When the C-S pair (interstitial C and S on Cu's site) in Cu (space group Fm-3m) (108-site supercell, 4.03 Å apart, sharing 1 host neighbour, C beside 6 Cu) is calculated with RPBE on rescaled r2SCAN geometries (remark: not checked against measurements; may not be converged with the k-mesh), the pair binding energy (positive when binding is favorable) is -0.012 eV.